First-principles data

* t-phase ZrO2 (P42/nmc) with 3.12% Mg (cation-site basis) and 1.56% compensating O vacancies (O-site basis), clamped to the polar phase's (111) plane at +2% biaxial strain, in its own lowest orientation, one quasi-random Zr31MgO63 cell: r2SCAN+rVV10 (remark: the tetragonal cell is distorted, and is tetragonal only on average) Born effective charge Z* of Mg (average) 2.25 e, Born effective charge Z* of Zr (average) 5.36 e, Born effective charge Z* of O (average) -2.67 e